amorphous Ga-Zn-O with Ga:Zn = 1:2, Zn atom (bonded to 4 O; 2.61 Å from the defect) at interstitial H (charge +1; as a hydroxyl; nearest metals Zn at 2.3 Å, Zn at 2.4 Å, Ga at 2.5 Å, Zn at 2.5 Å and Zn at 2.6 Å) by r2SCAN meta-GGA (remark: such values missed their lab check; a learned potential made the glass) => ⁶⁷Zn quadrupole coupling constant (C_Q) 16.4 MHz, quadrupolar asymmetry 0.30
clean (110) facet of Mo, MoOCl4 adsorbed on a full inhibitor layer of aniline (bound by aniline → C6H6N* + ½ H2; 2.6 per nm²), 1.54 nm² cell, gas at 10 Pa by transition-state theory on r2SCAN+rVV10 (remark: not checked against measurements; each molecule is taken to wait as the bound ion; the adsorbed precursor is ionized, so this holds only at about one per cell; with estimated vibrations) => log10 of the equilibrium site occupancy (fraction of sites) by the intact molecule at 400 °C, neglecting reactions 0.0
a-InGaZnO (In:Ga:Zn = 3:1:2), O atom (bonded to 3 In and 1 Ga; 3.25 Å from the defect) at an O vacancy (charge 0; the missing O was bonded to 2 In, 1 Ga and 1 Zn; nearest metals Ga at 1.5 Å, In at 1.9 Å, Zn at 2.0 Å, In at 2.6 Å and Ga at 3.0 Å) by HSE06 on r2SCAN geometries (remark: such values missed their lab check; a learned potential made the glass) => ¹⁷O C_Q -2.66 MHz
the aqueous equilibrium [MoO2(C3H3O4)(OH)(H2O)] ⇌ [MoO2(C3H2O4)(OH)(H2O)]⁻ + H⁺, ligand, in any protonation state: malonate by ωB97M-V/SMD//B3LYP-D4 with no outer waters and a literature proton hydration energy (remark: this method missed its lab check; the method's mean absolute error on like measurements is 4.1 log units) => ionisation constant pKa at 25 °C -3.3, ΔrG° at 25 °C -18.8 kJ mol⁻¹
aqueous cleavage of the Ti-N bond of Ti(OH)3-NHTi(OH)3 (a cluster model of the oxidised surface of a nitride of Ti) by water (helped by NH3), 3 further explicit waters, etchant at 1 mol/L, hydrolysis by ωB97M-V/SMD//B3LYP-D4 (remark: this method missed its lab check; the change with temperature is unreliable; the metal has fewer neighbors than in many solids, so may react far more easily than its film; the metal may hold too few waters; ωB97M-V's barriers on metals are below measured ones; forms with a further bridge, which can be much lower, were left out) => Gibbs energy of activation at 80 °C taken as the largest increase from the reactants or any preceding minimum 28.0 kJ mol⁻¹, log10 of the Eyring rate constant per bond (s⁻¹) at 80 °C and 1 M etchant 8.7
Al3Sc (space group Pm-3m), L12 structure, in tension along [100], other stresses relaxed by r2SCAN meta-GGA (remark: past the first instability in r2SCAN) => deformation energy ΔE at 30% strain in tension 435.7 meV per atom, deformation energy ΔE at 32.5% strain in tension 483.6 meV per atom, deformation energy ΔE at 35% strain in tension 530.4 meV per atom
dissociation of adsorbed SiI3OH into SiI2OH* and I* on Si-terminated t-MoSi2(112) (tetragonal) by optB88-vdW//rev-vdW-DF2 (remark: the same calculation in rev-vdW-DF2 missed its lab check) => transition-state energy relative to the adsorbed reactant 0.29 eV, transition-state energy relative to the gas-phase reactant -0.63 eV
hexafluoroacetylacetone (enol) adsorbed on bare C54-TiSi2(001), coverage 0.64 per nm², intact by r2SCAN+rVV10 (remark: not checked against measurements; the thin slab distorts; the surface is metastable, as it has a lower form) => Ead (negative values indicate attraction to the surface) -3.35 eV
monoclinic (P21/c) ZrO2 with Mo on 6.25% of the cation sites and compensating vacancies on 3.12% of the cation sites, stress-free, one quasi-random Zr29Mo2O64 cell by r2SCAN+rVV10 => effective coordination number around Mo 4.9, average bond length lav of Mo 1.895 angstrom, effective coordination number around Zr 6.7, average bond length lav of Zr 2.139 angstrom, effective coordination number around O 3.3, average bond length lav of O 2.118 angstrom
polar Pca2_1 Hf0.5Zr0.5O2(001) slab between the Ti faces of two TiN(111) electrodes shorted together, 8 cation planes thick, ordered alloy, rock-salt TiN strained to fit the film, abrupt single-domain model, polarization counted from cubic fluorite, with 1/6 O removed for each outermost cation at its top interface by TASK on r2SCAN+rVV10 geometries (remark: not checked against measurements; a band edge is near the Fermi level in r2SCAN+rVV10, so carriers may spill into the film; such voltages were far off in lab checks, mostly with the wrong sign) => internal bias voltage at zero displacement field (top minus bottom electron barrier height) -0.19 V
adsorbed HCHO on Ir(111) by rev-vdW-DF2 (remark: this method missed its lab check; some starts fell apart, so it may be short-lived) => adsorption energy, with more negative values meaning stronger binding -1.08 eV, ΔE_form with CH4, H2O and H2 gases as the energy reference 1.26 eV
amorphous In-Ga-O with In:Ga = 1:2, In atom (neighbours O at 2.04, 2.09, 2.17, 2.17 and 2.25 Å; nearest metal Ga at 3.14 Å; 4.07 Å from the defect) at interstitial H (charge 0; as H on metal; nearest metals Ga at 2.0 Å, Ga at 2.7 Å, Ga at 2.8 Å, Ga at 3.0 Å and Ga at 3.1 Å) by HSE06 on r2SCAN geometries (remark: a learned potential made the glass; this form is never the stable one in HSE06) => atomic s spin population ρs in the PAW sphere 0.002 electrons, α minus β p-electron population in the atom's PAW sphere 0.001 electrons, d contribution to the atomic spin moment inside the PAW sphere 0.001 electrons
aqueous-phase Si–N bond cleavage by H2O in the silicon nitride model cluster Si(NH2)2F-NHSiH3, 2 further explicit waters, in pure water, associative path by ωB97M-V/C-PCM//B3LYP-D4 (remark: this method missed its lab check; the change with temperature is unreliable; ωB97M-V's Si-N barriers are far below those from measured etch rates) => log10 of the pseudo-first-order Eyring rate constant per bond in s⁻¹ at 80 °C in pure water 0.9, log10 of the pseudo-first-order Eyring rate constant per bond in s⁻¹ at 160 °C in pure water 1.2
an O vacancy in amorphous In-Ga oxide (In:Ga = 3:1), 180-atom sample no. 8 by r2SCAN + transition-state theory (remark: a learned potential made the glass; not checked against measurements; corrected for the glass's own relaxation) => defect diffusivity at 100 °C in charge state +2, as log10(D in cm²/s) -18.5, defect diffusivity at 200 °C in charge state +2, as log10(D in cm²/s) -14.7, defect diffusivity at 300 °C in charge state +2, as log10(D in cm²/s) -12.2, defect diffusivity at 400 °C in charge state +2, as log10(D in cm²/s) -10.4
amorphous InGaZnO4 quenched at 270 K/ps, metal with the most spin at interstitial H (charge 0; with a neutral H atom or a hole on O) by HSE06 on r2SCAN geometries (remark: a learned potential made the glass; the isotropic part lacks core polarization; such forms are almost never the stable ones; some sites aren't minima in HSE06; most sites ionize in HSE06) => isotropic ⁶⁷Zn hyperfine coupling (mean over 8 sites where that is Zn) -34.0 MHz, isotropic ⁶⁷Zn hyperfine coupling (lowest of 8 sites where that is Zn) -69.0 MHz, isotropic ⁶⁷Zn hyperfine coupling (highest of 8 sites where that is Zn) 0.0 MHz, scatter (1σ) of the isotropic ⁶⁷Zn hyperfine coupling (over 8 sites where that is Zn) 26 MHz
gaseous As4, name: tetraarsenic by ωB97M-V//ωB97X-D3(BJ) => As 4p contribution to the hole orbital after ionisation without geometry relaxation 98 %, r.m.s. radius of the orbital that loses an electron on vertical ionisation 2.0 angstrom
neutral complex [NbO(C2H6O7P2)(OH)(H2O)2] in water, distorted octahedral, singlet, ligand bound by 2 phosphoryl O, protonated at alcohol O and phosphoryl O ×2; ligand, in any protonation state: 1-hydroxyethane-1,1-diphosphonate by B3LYP-D4/C-PCM with no outer waters => highest harmonic frequency 3804 cm-1
a-HfO2 slab with 6.7 surface OH per nm², reaction O-H* + MoCl5 → O-MoCl4* + HCl at a full inhibitor layer of (dimethylamino)trimethylsilane (bound by SiMe3(NMe2) + H* → SiC3H9* + C2H7N; 2.5 per nm²), less one molecule per cell,, 1.19 nm² cell, gas at 10 Pa by transition-state theory on r2SCAN+rVV10 (remark: not checked against measurements; from a constrained structure, not a true saddle; one patch of a glass that a learned potential made; the true top may be higher; with estimated vibrations) => log10(net TOF / s⁻¹) at 250 °C, without competing reactions -5.7, log10(net TOF / s⁻¹) at 400 °C, without competing reactions -1.5, log10(net TOF / s⁻¹) at 550 °C, without competing reactions -0.5
vacant Si site near the boundary between Si3N4 and a Si(001) substrate, 1.1 Å into the Si from interface 2, at a site bonded to 2 N + 2 Si by HSE06 hybrid DFT (remark: one site in one model; one charge is only metastable; includes a wider rearrangement of the stack; not converged with the cell's size; this method missed its lab check; includes rebonding) => energy level above the valence band of silicon for a vertical change of charge state from +1 to 0 0.40 eV, relaxation energy after the vertical transition from charge +1 to 0 0.95 eV, ΔQ (+1/0) 22.0 amu^½ Å
a-In2O3, H atom (of a hydroxyl; nearest O at 0.989 and 1.84 Å; its O has In at 2.14 Å (which has 5 O), In at 2.25 Å (6 O)) at interstitial H (charge +1; as a hydroxyl; nearest metals In at 2.7 Å, In at 2.7 Å, In at 2.8 Å, In at 3.1 Å and In at 3.3 Å) by LAK on r2SCAN geometries (remark: such values missed their lab check, which had only other elements; a learned potential made the glass; includes a lasting rearrangement of the glass) => NQCC C_Q for ²H 0.222 MHz, quadrupolar asymmetry 0.03
the gas-phase reaction ZrCl3(NH2) → ZrCl2(NH2) + Cl by a collision-limit estimate on PBE0-D3(BJ) (remark: not checked against measurements) => log10 of an upper bound on the high-pressure rate constant in s⁻¹ at 200 °C -36.6, log10 of an upper bound on the high-pressure rate constant in s⁻¹ at 300 °C -27.4, log10 of an upper bound on the high-pressure rate constant in s⁻¹ at 400 °C -21.0
potassium–iron neutral-atom pair in isolation, lowest electronic state found, relative to the separate atoms by scalar-relativistic Hartree-Fock (remark: not checked against measurements) => interatomic potential at 1.8 Å 6.527 eV, interatomic potential at 2 Å 4.474 eV, interatomic potential at 2.2 Å 2.957 eV, interatomic potential at 2.4 Å 2.000 eV
NF3 adsorbed on a free sheet of graphene, coverage 0.77 per nm², intact by r2SCAN+rVV10 (remark: not checked against measurements) => Ead (negative values indicate attraction to the surface) -0.21 eV
H-terminated InP(001)-(2×2), reaction Al(CH3)3(g) + H* → Al(CH3)2* + CH4(g) (exchange with a surface group; the molecule's C atom bonds to the surface group's H atom, and the rest of the molecule stays on the surface) at a surface P atom, one H on each dimer, 1.39 nm² cell by HSE06-D3(BJ)//r2SCAN+rVV10 (remark: not checked against measurements) => transition-state energy relative to the adsorbed state 0.91 eV, relative energy of the transition state (zero = separated reactants) -0.37 eV, Eb,rev referenced to the adsorbed products 0.97 eV
amorphous In-Zn-O with In:Zn = 1:1, O atom (bonded to 2 In and 2 Zn; to 3 In and 2 Zn without the defect; 3.20 Å from the defect) at an O vacancy holding one H (charge +1; as H on metal; the missing O was bonded to 4 In; nearest metals In at 2.1 Å, In at 2.2 Å, In at 2.8 Å, Zn at 3.2 Å and In at 3.2 Å) by r2SCAN meta-GGA (remark: not checked against measurements; a learned potential made the glass; includes a lasting rearrangement of the glass; without the cell's charged background, about 0.2 eV higher per unit of positive charge; with the core hole its sign may differ) => initial-state O 1s core-level binding energy shift relative to the O average in the defect-free film -0.49 eV, initial-state ΔBE(O 1s) vs. the same atom without the defect -0.54 eV
amorphous TiO2 with 4.1 OH per nm², HfCl4 adsorbed on a full inhibitor layer of butylphosphonic acid (bound by BuPO3H2 + OH* → PC4H10O3* + H2O; 3.4 per nm²), less one molecule per cell,, 1.46 nm² cell by transition-state theory on optB88-vdW//r2SCAN+rVV10 (remark: not checked against measurements; a better pose may have been missed; one patch of a glass that a learned potential made; the reference layer relaxed to a lower form; with estimated vibrations) => Arrhenius desorption activation energy of the intact molecule at 250 °C 1.37 eV, log10 of the molecular desorption rate constant in s⁻¹ at 150 °C 0.8, log10 of the molecular desorption rate constant in s⁻¹ at 250 °C 4.0, log10 of the molecular desorption rate constant in s⁻¹ at 350 °C 6.1
surface reaction CH3CH(CH3)NCCH2_ads → CH3C(CH3)NCCH2_ads + H_ads on NiSi(111), Ni/Si termination by harmonic transition-state theory on r2SCAN+rVV10//rev-vdW-DF2 (remark: the same calculation in rev-vdW-DF2 missed its lab check on barriers) => log10 of the forward rate constant in s⁻¹ at 200 °C 3.0, log10 of the forward rate constant in s⁻¹ at 300 °C 4.8, log10 of the forward rate constant in s⁻¹ at 400 °C 6.1, 300 °C reverse rate constant per site at unit coverages, log10(k/s⁻¹) 3.5, reactive sticking coefficient at 300 °C (log10) 0.0
a-InGaZnO (In:Ga:Zn = 1:3:6), O atom (of a hydroxyl; neighbours Ga at 1.86 Å (which has 4 O), Zn at 1.91 Å (4 O); H at 1.005 Å; 1.0 Å from the defect) at interstitial H (charge +1; as a hydroxyl; nearest metals Zn at 2.4 Å, Ga at 2.5 Å, Zn at 2.6 Å, Zn at 2.8 Å and Zn at 2.9 Å), 1 eV broadening, energy scale calibrated to ZnO's measured peak by LAK with a full core hole on r2SCAN geometries (remark: such values missed their lab check; a learned potential made the glass) => leading-edge position of the O K-edge XAS at σ_abs = 0.25 Mb 533.92 eV, E_centroid (O K-edge XAS, 528–548 eV) 539.88 eV, energy position of peak 1 of 3 in the O K-edge X-ray absorption near-edge structure 535.7 eV, photon energy of O K-edge absorption peak 2 of 3 539.4 eV, O K-edge absorption peak energy (3rd of 3 peaks) 546.7 eV
α-cristobalite SiO2(101) surface with 4.9 Si-H groups per nm², reaction HfCl4 → HfCl3* + Cl* (opening one of the surface's Si-O bonds), 1.63 nm² cell, gas at 10 Pa by transition-state theory on optB88-vdW//r2SCAN+rVV10 (remark: r2SCAN+rVV10 missed its lab check on sticking probabilities; the product can fall back, so it assumes a further step that takes 1 s; with estimated vibrations) => log10(net TOF / s⁻¹) at 150 °C, without competing reactions -21.0, log10(net TOF / s⁻¹) at 250 °C, without competing reactions -19.6, log10(net TOF / s⁻¹) at 350 °C, without competing reactions -18.7, log10(net TOF / s⁻¹) at 450 °C, without competing reactions -18.0
gas-phase electron-impact dissociative ionization IrO3 + e⁻ → O⁺ + IrO2 + 2e⁻ by PBE0-D3(BJ)//ωB97X-D3(BJ) (remark: not checked against measurements; the double hybrid and the other functionals disagree) => 0 K thermochemical limit for the reaction 18.22 eV
single In atom on freestanding 1H-MoSe2 monolayer with one Se vacancy in the top Se layer, where it lands from above, in a periodic sheet of 80 atoms by HSE06+rVV10 on r2SCAN+rVV10 geometries => highest occupied eigenvalue aligned to the electrostatic vacuum potential on the atom's side -5.39 eV, ε_LUMO relative to E_vac on the atom's side -4.23 eV
wurtzite GaN with Sr on 12.5% of the cation sites and Sn on 12.5% of the cation sites, stress-free, one quasi-random Ga36Sr6Sn6N48 cell by r2SCAN meta-GGA (remark: not checked against measurements) => a-axis length 3.328 angstrom, unit-cell edge c 5.361 angstrom